| Compound | Space group | Case | Functional | Density of states within about 0.2 eV of the Fermi level [states/eV per atom] |
|---|---|---|---|---|
| Y2Mo2Ge2C | C2/m | (100) surface, 9.2 Å film | r²SCAN | 0.517 |